At the HSE06 hybrid DFT level, an yttrium atom occupying a silicon lattice site in 4H-SiC (4H polytype, charge 0, spin 1/2, on the quasi-cubic site of Si, about Cs symmetry, nucleus: C with 3 Si at 1.85 to 1.88 Å and 1 Y at 2.23 Å, with the most spin) shows an isotropic ¹³C hyperfine coupling constant of 70.8 MHz, an anisotropic ¹³C HFC A_aniso (A∥ = A_iso + 2A_aniso) of 54.3 MHz, an atomic spin population (Voronoi partitioning) of 0.571 electrons, a s-projected spin magnetization within the atom's PAW sphere of 0.020 electrons and a p-projected spin magnetization within the atom's PAW sphere of 0.308 electrons.
At the PBE0-D3(BJ)//ωB97X-D3(BJ) level, the ionizing electron–molecule collision e + Al(OH) → OH + Al⁺ + 2e in the gas phase (remark: not checked against measurements) shows a thermochemical reaction threshold ΔE(0 K) of 11.48 eV.
At the transition-state theory on HSE06-D3(BJ)//r²SCAN+rVV10 level, the etch step (*N)2(*NH)SiH + H2O(g) → (*N)2(*NH)Si(OH) + H2(g) (H2O replacing H) on β-phase Si3N4 (0001) surface functionalized with NH2 at 6.0 groups/nm² and NH at 6.0 groups/nm² (cell area 1.50 nm²) (remark: r2SCAN+rVV10 missed its lab check on barriers) shows a log10 of the forward rate per vacant site (s⁻¹) from the gas at a reactant partial pressure of 1 Torr and 25 °C of -24.5, a log10 of the forward rate per vacant site (s⁻¹) from the gas at a reactant partial pressure of 1 Torr and 250 °C of -13.0, a log10 of the forward rate per vacant site (s⁻¹) from the gas at a reactant partial pressure of 1 Torr and 600 °C of -6.8, a log10 of the forward rate constant (s⁻¹) at 25 °C, starting from the adsorbed reactant of -22.2, a log10 of the forward rate constant (s⁻¹) at 250 °C, starting from the adsorbed reactant of -7.1 and a log10 of the forward rate constant (s⁻¹) at 600 °C, starting from the adsorbed reactant of 0.9.
According to DFT-LDA, Y,Ga-codoped polar orthorhombic (Pca2_1) ZrO2 with Y on 3.12% and Ga on 3.12% of the cation sites and compensating vacancies on 1.56% of the O sites (all stresses relaxed to zero, one SQS model Zr30YGaO63, homogeneous (not domain-wall) switching with polar and spacer layers swapped) (remark: not checked against measurements) has a transition-state energy for polarization switching, relative to the initial polar state of 28.3 meV per formula unit, a ΔE(reversed − initial), same dopant site occupancy of 15.6 meV per formula unit and a P_s along c (ΔP/2) of 49.9 μC cm⁻².
At the rev-vdW-DF2//r²SCAN+rVV10 level, the reaction HfI4 → HfI3* + I* at a full inhibitor layer of trimethoxy(propyl)silane (bound by Si(nPr)(OMe)3 → SiC5H13O2* + CH2O* + ½ H2; 2.0 per nm²) on bare W(110) surface (surface cell area 1.48 nm²) (remark: not checked against measurements; the inhibitors move aside, over an unknown barrier) shows a ΔE_r for forming the adsorbed products from the non-interacting reactants of -0.97 eV.
According to r²SCAN+rVV10, the reaction H* + H* → H2(g) (recombinative desorption) at neighbouring atoms of two dimers in one row (Ge-H and Ge-H) on hydrogen-passivated silicon (001) surface with 2×1 periodicity (2.36 nm² supercell) has a ZPE contribution to the activation energy of -0.08 eV and a change in the reaction energy on including ZPE, with the products fully separated of -0.14 eV.
At the r²SCAN ΔSCF on HSE06 geometries level, the mean line of the regular O atoms inside the amorphous SiO2 in a stack of amorphous SiO2 with an amorphous HfO2 overlayer (model #2) (remark: one small model of the interface; includes this model's interface dipole) shows an O 1s core-level binding energy referenced to the a-HfO2 VBM (calibrated against one experimental line) of 530.18 eV.
According to HSE06 on r²SCAN geometries, a Ga atom (bonded to 4 O; 3.08 Å from the defect) at an O vacancy (charge 0; the missing O was bonded to 1 In and 2 Ga; nearest metals Ga at 1.6 Å, In at 2.2 Å, Ga at 3.1 Å, Ga at 3.7 Å and In at 3.8 Å) in a-In-Ga-O (cation ratio In:Ga = 1:1) (remark: such values missed their lab check; a learned potential made the glass) has a ⁷¹Ga C_Q of 28.4 MHz.
At the r2SCAN meta-GGA level, an O atom (bonded to 2 In, 1 Ga and 1 Zn at 1.88 to 2.33 Å) in amorphous In-Ga-Zn-O (In:Ga:Zn = 4:1:1) (no defects, quench #1) (remark: such values missed their lab check; a learned potential made the glass) shows a ¹⁷O C_Q of 3.87 MHz and an electric field gradient asymmetry parameter of 0.14.
According to HSE06 on r²SCAN geometries, a Zn atom (bonded to 5 O; 2.59 Å from the defect) at interstitial H (charge -1; as a hydroxyl; nearest metals Zn at 2.3 Å, Zn at 2.6 Å, In at 2.9 Å, In at 3.0 Å and In at 3.3 Å) in amorphous InGaZnO4 of low density (5.24 g/cm³) (remark: such values missed their lab check; a learned potential made the glass; metals trap two of the electrons, and in HSE06 such forms are almost never as stable as charge +1) has a QCC C_Q for Zn-67 of -15.0 MHz.
At the r²SCAN on r²SCAN+rVV10 geometries level, the adsorbed product of the step Ge-O-H* + Hf(NMe2)4 → Ge-O-Hf(NMe2)3* + HNMe2 (earlier: GeCl4 binds at O-H and loses Cl as HCl, then H2O replaces the grafted group's Cl with OH, releasing HCl (three times)) on SiO2(101) (α-cristobalite, single SiOH: 4.9 nm⁻²) (θ = 0.61 nm⁻²) (remark: the product may have lower forms) shows an adsorbate-induced vacuum level shift relative to the adsorbate-free surface of -0.12 eV.
According to harmonic transition-state theory on RPBE//rev-vdW-DF2, the reaction Ru(CH3CH(CH2)CH3)Cl3* → RuCl3* + CH3CH(CH2)CH3* on Al-terminated RuAl(100) (remark: a bond is so stretched that an adsorbate may be little more than its pieces) has a 300 °C reverse rate constant per site at unit coverages, log10(k/s⁻¹) of 0.5.
At the LAK on r²SCAN geometries level, a Zn atom (bonded to 4 O; to 5 O without the defect; 2.43 Å from the defect) at interstitial H (charge +1; as a hydroxyl; nearest metals Zn at 2.2 Å, Zn at 2.4 Å, Zn at 2.5 Å, Ga at 2.7 Å and Zn at 2.9 Å) in a-Ga-Zn-O (cation ratio Ga:Zn = 2:1) (remark: such values missed their lab check; a learned potential made the glass) shows a QCC C_Q for Zn-67 of -21.7 MHz.
According to RPBE on r²SCAN geometries, slip by 1/3[-12-10] on (10-10) in Zr (P63/mmc) (under 3% tensile strain along the plane's normal, counting the work against that constant stress) (remark: not checked against measurements) has an unstable stacking fault energy γ_usf with relaxation only normal to the slip plane of 160 mJ/m².
According to PBE0-D3(BJ)//ωB97X-D3(BJ), the gas-phase dissociative ionization e⁻ + SeMe(CF3) → SeMe⁺ + CF3 + 2 e⁻ (remark: not checked against measurements) has a thermochemical reaction threshold ΔE(0 K) of 11.46 eV.
At the r²SCAN-D4/SMD//B3LYP-D4 level, the aqueous oxidation of the Si-Si bond of SiH2(OH)-Si(SiH3)2GeH3 (a cluster model of SiGe) by HO2⁻ (1 M etchant, +3 explicit H2O, multi-step oxidation) (remark: this method missed its lab check) shows a complexation free energy at 25 °C (reactant complex minus separated reactants) of -13.5 kJ mol⁻¹, an activation free energy from the separated reactants to the first transition state (Si–O bond formation) at 25 °C of 16.5 kJ mol⁻¹, a ΔG of the adduct intermediate with respect to the separate reactants at 25 °C of -1.5 kJ mol⁻¹, a relative Gibbs energy of TS2 at 25 °C (forming Si-O, breaking Si-Si and O-O, transferring H, separated reactants = 0) of -21.4 kJ mol⁻¹ and a G(product complex) − G(separated reactants) at 25 °C of -502.7 kJ mol⁻¹.